DFT results

Rb₃AgBr₄ (Pm-3m)
functional: DFT-PBEsol
volume: 35.3 Å³/atom

BN (Fmm2), +1% biaxial strain in the (010) plane, other dimensions held
functional: DFT-r2SCAN
calculated band gap: 3.86 eV
lab value: unstrained BN (hexagonal, P63/mmc): band gap = 6.4 eV (approximate)

chalcopyrite CuGaS₂
functional: PET-OMAD-S (machine-learned potential)
shear modulus (Hill average): 34.13 GPa
Young's modulus (Hill average): 90.06 GPa
elastic constant C11: 110.2 GPa
elastic constant C12: 69.44 GPa
elastic constant C13: 69.96 GPa
elastic constant C33: 109.3 GPa

LiAgCl₂ (P4/mmm)
functional: r2SCAN+D3(BJ)
hole mass (harmonic mean over directions): 0.627 m_e
energy of mixing from AgCl and LiCl in the Fm-3m structure: 43.83 meV/atom

NaCl-type SrS, at 8 GPa
functional: DFT-HSE06
calculated band gap: 3.11 eV
lab value: SrS (face-centred cubic, Fm-3m) at ambient pressure: band gap = 4.3 eV

HfNbN₂ (P-6m2)
functional: DFT (LDA)
lowest optical phonon at the zone centre (negative if imaginary): 148.9 cm⁻¹

NbWMo₂ (Fm-3m)
functional: DFT-PBEsol
elastic Debye temperature: 414.8 K

rhombohedral KNbO3 (R3m)
functional: WC
remark: doubtful
hole mass (harmonic mean over directions): 1.680 m_e

wurtzite AlN (P6₃mc), +2% biaxial strain in the (0001) plane
functional: HSE06@PBE
calculated band gap: 5.11 eV
lab value: unstrained AlN (wurtzite, P63mc): band gap = 6.2 eV (300 K, direct)

VMoC (R3m)
functional: DFT-PBEsol
elastic constant C44: 0.43 GPa

ZnTe (F-43m), -1.5% biaxial strain in the (110) plane
functional: GW (G0W0 from PBE)
calculated smallest direct gap: 2.278 eV
lab value: unstrained ZnTe (F-43m): band gap = 2.26 eV (298 K)

Nb₃Ir (Pm-3n)
functional: CHGNet 0.3.0 (machine-learned potential)
remark: without LO-TO splitting
highest zone-center phonon frequency: 197 cm-1